First-principles data

## clean (0001) surface of ruthenium, surface Ru atom (bonded to H and 9 Ru; level with the adsorbate-free surface's top heavy atom; one of 3 alike) beside reacted HI (split into I (on Ru) and H (on Ru)), coverage 0.99 per nm²
r2SCAN on r2SCAN+rVV10 geometries results
remark: other products may be lower
ground-state QTAIM charge of Ru: 0.02 e
final-state partial charge on Ru from Bader analysis, including the charge of the core hole: -0.26 e
range of initial-state Ru 3d5/2 core-level shifts among like atoms (max − min): 0.07 eV

## bare RuAl(110), surface Ru atom (bonded to 6 Al and 4 Ru, and to N and Ta of the adsorbate; 0.3 Å above the adsorbate-free surface's top heavy atom; one of 2 alike) beside reacted Ta(NMe2)5 (split into C8H24N4Ta (on Al and Ru), C2H5N (on Al and Ru) and H (on Ru)), coverage 1.00 per nm²
r2SCAN on r2SCAN+rVV10 geometries results
remark: other products may be lower
ground-state QTAIM charge of Ru: -1.48 e
final-state partial charge on Ru from Bader analysis, including the charge of the core hole: -1.37 e
range of initial-state Ru 3d5/2 core-level shifts among like atoms (max − min): 0.09 eV